RPBE predicts that a Ta adatom on Au(111) (remark: the same calculation in r2SCAN+rVV10 missed its lab check on barriers; the adatom is metastable, as it's lower once it enters or rearranges the surface) has a hopping barrier along the easiest diffusion direction of 0.036 eV and an E_a for exchange with a surface atom of 0.027 eV.

RPBE gives a single Ta adatom on Pt(111) under 3% of biaxial tension (remark: not checked against measurements) a hopping barrier along the easiest diffusion direction of 0.371 eV.

DFT-PBEsol predicts that an isolated chromium adatom supported on monolayer hexagonal BN (remark: the same calculation in r2SCAN+rVV10 missed its lab check on barriers; the search for paths was incomplete; a saddle lies slightly off the traced path) has a hopping barrier along the easiest diffusion direction of 0.029 eV.

r2SCAN+rVV10 gives N/α-Al₂O₃(0001) (single adatom, clean surface) (remark: this method missed its lab check on barriers; the search for paths was incomplete; assumes that the spin changes freely along the path) a hopping barrier along the easiest diffusion direction of 0.878 eV.

rev-vdW-DF2 predicts that a N monomer on bare NiAl(110) (remark: the same calculation in r2SCAN+rVV10 missed its lab check on barriers) has a hopping barrier along the easiest diffusion direction of 1.354 eV.

r2SCAN+rVV10 gives a Pd adatom on Nb(110) (remark: this method missed its lab check on barriers) a hopping barrier along the easiest diffusion direction of 0.443 eV.

RPBE gives a single adsorbed nickel atom on (100)-oriented copper strained 1.5% in biaxial tension (remark: not checked against measurements) a hopping barrier along the easiest diffusion direction of 0.774 eV and an E_a for exchange with a surface atom of 0.517 eV.

DFT-PBEsol gives a single Ge adatom on fully H-passivated 4H-SiC(0001), one H on every outermost Si atom (remark: the same calculation in r2SCAN+rVV10 missed its lab check on barriers; the adatom is metastable, as it's lower once it enters or rearranges the surface; it may sink or react before it hops; it has partly or wholly broken a bond of the surface) a hopping barrier along the easiest diffusion direction of 0.940 eV.

HSE06//r2SCAN+rVV10 gives an isolated Sn adatom on Cl-passivated Si(111) with one Cl per top-layer Si atom (remark: the same calculation in r2SCAN+rVV10 missed its lab check on barriers; the adatom is metastable, as it's lower once it enters or rearranges the surface; the program warned about an electronic state; may depend on the cell and k-mesh) a hopping barrier along the easiest diffusion direction of 0.510 eV.

r2SCAN+rVV10 predicts that a single H adatom on a bare wurtzite ZnO (101̄0) slab (remark: this method missed its lab check on barriers; may depend on the cell and k-mesh) has a hopping barrier along the easiest diffusion direction of 1.060 eV and a hopping diffusion barrier along the second easiest direction of 1.746 eV.

r2SCAN+rVV10 predicts that one adsorbed Ag atom on a (0001)-oriented Co substrate compressed by 1.5% along both in-plane directions (remark: not checked against measurements) has a hopping barrier along the easiest diffusion direction of 0.034 eV.

r2SCAN+rVV10 gives one adsorbed Ta atom on a (110)-oriented W substrate compressed by 1.5% along both in-plane directions (remark: not checked against measurements) a hopping barrier along the easiest diffusion direction of 0.724 eV.

DFT-PBEsol gives a single Zn adatom on monolayer 1T-ZrS2 (remark: the same calculation in r2SCAN+rVV10 missed its lab check on barriers) a hopping barrier along the easiest diffusion direction of 0.507 eV.

rev-vdW-DF2 predicts that Co/TiN(111) (single adatom, 1 ML NH adsorbed at next-layer N sites) (remark: the same calculation in r2SCAN+rVV10 missed its lab check on barriers; the adatom is metastable, as it's lower once it enters or rearranges the surface; it may sink or react before it hops; it has partly or wholly broken a bond of the surface; an idealized termination) has a hopping barrier along the easiest diffusion direction of 0.627 eV.

DFT-PBEsol gives a single Y adatom on Pd(111) (remark: the same calculation in r2SCAN+rVV10 missed its lab check on barriers) a hopping barrier along the easiest diffusion direction of 0.115 eV.

DFT-PBEsol gives a single Y adatom on bare AlN(10-10) (remark: the same calculation in r2SCAN+rVV10 missed its lab check on barriers) a hopping barrier along the easiest diffusion direction of 0.829 eV and a hopping diffusion barrier along the second easiest direction of 2.791 eV.